tetragonal NbRh (space group P4/mmm), +1.6% biaxial strain in the (100) plane | BEEF-vdW | DOS near E_F (about ±0.2 eV) 0.900 states/eV per atom | Fermi-surface average of v_F 5.724 10⁵ m/s | E_strained − E_unstrained 9.230 meV atom⁻¹ | mean in-plane stress (negative in compression) 6.139 GPa
CaLaPt4 (space group F-43m) | r2SCAN | DOS near E_F (about ±0.2 eV) 0.711 states/eV per atom | Drude plasma energy ħω_p averaged over directions 4.564 eV | direction-averaged ρλ 11.58 10⁻¹⁶ Ω m²
rhombohedral Ga2Al2As3Bi (space group R3m) | r2SCAN | DOS near E_F (about ±0.2 eV) 0.026 states/eV per atom
hexagonal Mo2Nb3N5 (space group P-6m2) | LDA (VWN) | DOS near E_F (about ±0.2 eV) 0.414 states/eV per atom
cubic AlSe (space group Fm-3m), on the lattice of InSe | r2SCAN | DOS near E_F (about ±0.2 eV) 0.526 states/eV per atom | Fermi-surface average of v_F 7.558 10⁵ m/s
tetragonal NbPd5Zn (space group P4/mmm) | HSE06 | DOS near E_F (about ±0.2 eV) 0.156 states/eV per atom | Voigt–Reuss–Hill shear modulus 75.48 GPa | Young's modulus E in the Hill approximation 195.7 GPa | c11 256.2 GPa | c12 119.9 GPa | c13 123.7 GPa
cubic Mg2LuAg (space group F-43m) | rev-vdW-DF2 | DOS near E_F (about ±0.2 eV) 0.596 states/eV per atom | Fermi-surface average of v_F 5.295 10⁵ m/s
tetragonal TaW7 (space group P4/mmm) | PBEsol (remark: doubtful) | DOS near E_F (about ±0.2 eV) 0.361 states/eV per atom
InPO2 (space group R-3m) | HSE06 | DOS near E_F (about ±0.2 eV) 0.139 states/eV per atom | Voigt–Reuss–Hill shear modulus 58.92 GPa | Young's modulus E in the Hill approximation 155.3 GPa | c11 196.0 GPa | c12 94.00 GPa | c13 98.56 GPa
tetragonal Pd8Ga (space group I4/mmm) | r2SCAN | DOS near E_F (about ±0.2 eV) 1.062 states/eV per atom
trigonal Sc2CuGa3 (space group P3m1), on the lattice of Sc2AuGa3 | HSE06 | DOS near E_F (about ±0.2 eV) 0.170 states/eV per atom
hexagonal Hf2TiMnAl3 (space group P6mm), +2% uniaxial strain along [11-20], other dimensions held | r²SCAN+rVV10 (remark: doubtful) | DOS near E_F (about ±0.2 eV) 0.460 states/eV per atom | degree of spin polarisation around E_F 37.44 % | largest local magnetic moment (spin contribution) 3.435 Bohr magnetons | E_strained − E_unstrained 4.030 meV atom⁻¹ | stress along the uniaxial loading direction (positive for tension) 3.743 GPa
hexagonal Ca2Cu2SiGe (space group P-6m2) | PBEsol+U | DOS near E_F (about ±0.2 eV) 0.794 states/eV per atom
orthorhombic BaZn2SiGe (space group Imm2), on the lattice of BaZn2AlGe | PBEsol | DOS near E_F (about ±0.2 eV) 0.251 states/eV per atom | Drude plasma energy ħω_p averaged over directions 2.908 eV | direction-averaged ρλ 37.92 10⁻¹⁶ Ω m²
trigonal SrSbAs (space group P3m1), on the lattice of BaSbAs | r2SCAN | DOS near E_F (about ±0.2 eV) 0.255 states/eV per atom | Drude plasma energy ħω_p averaged over directions 2.666 eV | in-plane Drude plasma frequency 3.187 eV | intraband plasma energy for polarisation parallel to the c axis 1.003 eV | direction-averaged ρλ 51.55 10⁻¹⁶ Ω m² | ρλ perpendicular to the c-axis 38.40 10⁻¹⁶ Ω m²
hexagonal Ru3Zn (space group P-6m2) | MVS | DOS near E_F (about ±0.2 eV) 0.624 states/eV per atom | Fermi-surface average of v_F 4.910 10⁵ m/s
cubic ScTiAl4 (space group F-43m), on the lattice of ScHfAl4 | LAK | DOS near E_F (about ±0.2 eV) 0.451 states/eV per atom
hexagonal Hf2ZnN (space group P6_3/mmc), at 3 GPa | HSE06 | DOS near E_F (about ±0.2 eV) 0.267 states/eV per atom
tetragonal Y3Ni2Ag (space group P4/mmm) | LDA | DOS near E_F (about ±0.2 eV) 0.768 states/eV per atom
tetragonal CaYSb (space group P4/nmm), on the lattice of CaScSb | LAK | DOS near E_F (about ±0.2 eV) 0.477 states/eV per atom
SrZn5 (space group P6/mmm) | r²SCAN+rVV10+SOC | DOS near E_F (about ±0.2 eV) 0.346 states/eV per atom
tetragonal LaPdGe (space group I4_1md) | r²SCAN+rVV10 | DOS near E_F (about ±0.2 eV) 0.547 states/eV per atom
hexagonal NbNi2 (space group P6/mmm) | LDA | DOS near E_F (about ±0.2 eV) 1.315 states/eV per atom | Fermi-surface average of v_F 3.248 10⁵ m/s
orthorhombic WTiRuNi (space group Pmmm) | HSE06 | DOS near E_F (about ±0.2 eV) 0.682 states/eV per atom | Fermi-surface average of v_F 5.151 10⁵ m/s